- orthorhombic Sb₂Ga₂PAs₃ (#25): HSE06 density of states within about 0.2 eV of the Fermi energy 0.342 states/eV per atom
- Hf2TiTe6 (P-3m1), +2% biaxial strain in the (0001) plane, other dimensions held: HSE12s+SOC density of states within about 0.2 eV of the Fermi energy 0.195 states/eV per atom
- MgScZr2 (P4mm): MS0 density of states within about 0.2 eV of the Fermi energy 1.147 states/eV per atom, average Fermi velocity 2.031 10⁵ m/s
- tetragonal Sc₄SbS₄ (#87): LDA density of states within about 0.2 eV of the Fermi energy 0.304 states/eV per atom